Calculated properties

At the PBEsol level, Ge-substituted rutile TiO2 (5 Ge_Ti per 8-f.u. cell) (one quasi-random cell, stress-free, space group Immm, the ideal rutile cell's axes a ≤ b) (remark: the same calculation in PBEsol on the r2SCAN+rVV10 structure missed its lab check) shows an optical permittivity along a of 5.36, an optical permittivity along b of 5.36 and an optical permittivity along c of 6.16.
At the r²SCAN level, an extra Ba atom in organosilicate glass (SiCOH) with CH2 as a quarter of its bridges (charge +1, Fermi level at mid-gap, mean over cells' lowest sites) (remark: not checked against measurements; the glass is a bond-switching model) shows a solution energy (against bulk Ba) of -0.56 eV and a solution energy (against a free Ba atom) of -2.58 eV.
According to r2SCAN on HSE06 geometries, an oxygen-on-arsenic substitution complexed with a vacant gallium site in ZB GaAs (charge 0, spin 1, about Cs symmetry, nucleus: Ga with 4 As at 2.44 to 2.47 Å, 2.44 Å from the atom with the most spin, mean of 2 alike) (remark: the isotropic part lacks core polarization; in a test radical the isotropic part was over 25% off the all-electron value) has an isotropic ⁶⁹Ga hyperfine coupling a of -17.7 MHz and an axial ⁶⁹Ga hyperfine coupling b (A∥ = a + 2b) of 1.39 MHz.
At the binary-encounter-Bethe (BEB) theory on Hartree-Fock orbitals with an ωB97M-V threshold level, gaseous GeCl3Br (name: bromotrichlorogermane) (remark: not checked against measurements) shows a total electron-impact ionization cross section at 12 eV of 0.172 Å², a total electron-impact ionization cross section at 15 eV of 1.69 Å², a total electron-impact ionization cross section at 20 eV of 5.54 Å², a total electron-impact ionization cross section at 30 eV of 10.6 Å², a total electron-impact ionization cross section at 50 eV of 14.6 Å² and a total electron-impact ionization cross section at 70 eV of 15.2 Å².
At the r2SCAN ΔSCF on r2SCAN+rVV10 geometries level, an O atom (in ClMoO2; bonded to Mo, and to W of the surface) of the adsorbed product of the step MoO2Cl2 → MoO2Cl* + Cl* on bare W(110) (coverage 0.88 per nm²) (remark: its lab check passed, but had no case like this; the product may have lower forms) shows a core-level O 1s binding energy (from the Fermi level, calibrated to one measured line) of 529.92 eV.
According to r2SCAN+rVV10, HfCl4 adsorbed on a full inhibitor layer of 3-hexyne (bound by hexyne + H* → C6H11*; 2.5 per nm²), less one molecule per cell, on a-HfO2 with an OH site density of 6.7 sites/nm² (slab cell with a surface area of 1.19 nm²) (remark: not checked against measurements; one patch of a glass that a learned potential made) has a molecular adsorption energy (negative if bound) of -1.82 eV.
At the HSE06 on r2SCAN geometries level, an In atom (bonded to 6 O; 3.35 Å from the defect) at an O vacancy holding one H (charge +1; as H on metal; the missing O was bonded to 2 In, 1 Ga and 1 Zn; nearest metals Ga at 1.9 Å, In at 2.4 Å, In at 2.5 Å, Zn at 2.6 Å and In at 3.4 Å) in In-Ga-Zn oxide (amorphous, 3:1:1 metal atomic ratio) (remark: such values missed their lab check, which had only other elements; a learned potential made the glass) shows a quadrupole coupling C_Q of ¹¹⁵In of 255 MHz.
At the rev-vdW-DF2 level, SiClI adsorbed on Si-terminated tetragonal MoSi2(112) shows a shortest bond from adsorbate Si to surface Si of 2.28 Å, a shortest bond from adsorbate Si to surface Mo of 2.54 Å, a Cl-Si bond length within the adsorbate of 2.09 Å and a Si-I bond length within the adsorbate of 2.51 Å.
At the a collision-limit estimate on r2SCAN-D4//PBE0-D3(BJ) level, the gas-phase reaction Rh(iPr-amd)(chd) → Rh(iPr-amd) + chd (chd: 1,3-cyclohexadiene, iPr-amd: N,N'-diisopropylacetamidinato) (remark: not checked against measurements; a ground state's spin is unsure) shows a log10 of an upper bound on the high-pressure rate constant in s⁻¹ (200 °C) of -16.9, a log10 of an upper bound on the high-pressure rate constant in s⁻¹ (300 °C) of -10.4 and a log10 of an upper bound on the high-pressure rate constant in s⁻¹ (400 °C) of -5.8.
At the PBEsol level, Ge-substituted rutile TiO2 (1 Ge_Ti per 8-f.u. cell) (epitaxial (110) film fully strained on an IrO2 substrate, monoclinic Cm, parent rutile axes a ≤ b, monodomain, 0 K, strain held fixed) (remark: the same calculation in r2SCAN+rVV10 missed its lab check; for one orientation of the dopants; the cell is polar, so this may be a frozen ferroelectric's response; undoped rutile TiO2 comes out much too soft) shows a mean static permittivity of 122, a static permittivity normal to the film of 110, a static permittivity along a of 110, a static permittivity along b of 110 and a static permittivity along c of 145.
According to harmonic transition-state theory on rev-vdW-DF2, the reaction MoI4* + Si* → MoI3* + SiI* on Si-terminated Mo3Si(110) (remark: this method missed its lab check on barriers; only an estimate, as no saddle converged) has a log10 of the forward rate constant in s⁻¹ (200 °C, per site at unit coverages) of 7.9, a log10 of the forward rate constant in s⁻¹ (300 °C, per site at unit coverages) of 8.7, a log10 of the forward rate constant in s⁻¹ (400 °C, per site at unit coverages) of 9.3 and a log10 of the backward rate constant in s⁻¹ (300 °C, per site at unit coverages) of 4.4.
According to r2SCAN ΔSCF on r2SCAN+rVV10 geometries, a Ti atom (bonded to 4 N) of gaseous tetrakis(ethylmethylamido)titanium (Ti(NEtMe)4) (free molecule) (remark: its calibration, in a metal, may not carry over; less sure for a transition metal in a compound) has a core-level Ti 2p3/2 binding energy (from the vacuum level, calibrated to one measured line) of 460.46 eV.
At the r2SCAN on PBEsol geometries level, amorphous Ir80P20 (melt-quenched) (remark: a learned potential made the glass) shows a density of states at the Fermi level of 0.76 states/(eV atom).
At the rev-vdW-DF2 on r2SCAN+rVV10 geometries level, one CO molecule in organosilicate glass (SiCOH) with CH3/Si = 1 (Si22C22O33H66 model) (one amorphous cell, at the diffusion path's bottleneck, nearest atom 1.5 Å from its center in the gas-free matrix, minimum penetrant–matrix distance O–H 2.38 Å) (remark: not checked against measurements; the glass is a bond-switching model) shows a barrier to permeation (highest point of the easiest path through the glass, relative to the free gas) of 0.55 eV and a barrier to diffusion (highest point of the easiest path through the glass, relative to the lowest site) of 0.73 eV.
According to r²SCAN, non-polar orthorhombic (Pbcn) HfO2 with N on 3.12% of the anion sites and compensating vacancies on 1.56% of the O sites (supercell of Hf32O61N2, σ_ij = 0 for all components) (remark: not checked against measurements) has an energy relative to the polar Pca21 phase of 50.8 meV per formula unit.
At the B3LYP-D4/C-PCM with no outer waters level, the aqueous [Cr(OH)3(H2O)3] complex (octahedral, spin multiplicity 4) shows a highest harmonic wavenumber of 3819 cm-1.
At the r2SCAN+rVV10 level, Ga,Sc-codoped polar orthorhombic (Pca2_1) Hf0.5Zr0.5O2 with Ga on 3.12% and Sc on 3.12% of the cation sites and compensating vacancies on 1.56% of the O sites (zero stress, one Hf15Zr15GaScO63 SQS supercell, coherent switching path through the t-phase) (remark: this method missed its lab check; real films switch at far lower fields) shows an intrinsic coercive field from the path's steepest slope (forward) of 10.8 MV/cm and an intrinsic coercive field from the path's steepest slope (backward) of 6.8 MV/cm.
At the rev-vdW-DF2 level, atomic B on the Ru/Si-terminated CsCl-type RuSi(110) surface (1.4 B atoms/nm², most stable site) shows a largest displacement of a host atom of 0.53 Å and a strain energy of the host lattice of 0.87 eV.
According to r²SCAN, Pd at the Σ5 (310)[001] symmetric tilt grain boundary in fcc Cu (substituting on the most compressed Cu site, one solute atom per 0.81 nm²) (remark: this method missed its lab check) has a segregation energy from a substitutional site in bulk Cu (negative if bound) of 0.09 eV.
According to ωB97M-V//ωB97X-D3(BJ), the gas-phase dissociative electron attachment e⁻ + Mo(NtBu)Cl2 → MoCl2⁻ + NtBu (remark: not checked against measurements) has a thermochemical threshold energy at 0 K of 2.43 eV.
According to r2SCAN+rVV10, one Nb atom on free-standing pristine monolayer GaS (where it lands) (remark: this method missed its lab check) has a distance from the sheet's mid-plane of 4.18 Å.
At the r2SCAN + Boltzmann transport with a constant mean free path level, Li2MgTl (Fm-3m) (r2SCAN structure) (remark: this method missed its lab check) shows an ordinary weak-field Hall coefficient at 295 K (negative if electron-like) of 0.876 ×10⁻¹⁰ m³/C.
According to rev-vdW-DF2, Al(CH3) on Al/Co-terminated CoAl(110) has a net Bader charge on the adsorbate of 0.90 e, a work function change on adsorption (one adsorbate per 0.91 nm²) of -0.28 eV and a highest harmonic wavenumber of the adsorbate of 3018 cm-1.
According to LC-ωPBE + transition-state theory with a kT/h prefactor, a Si dangling bond (three O back bonds) near the SiO2/Si(001) interface (model 2) (2.6 Å into the amorphous SiO2 from interface 1, total charge 0, reaction: Si• + H2 → Si-H + H) (remark: one path at one site in one model; the products have a lower arrangement; the same calculation in HSE06 missed its lab check) has a log10 of the zero-point-corrected reverse rate per second (at 125 °C) of 8.7 and a log10 of the zero-point-corrected reverse rate per second (at 400 °C) of 10.6.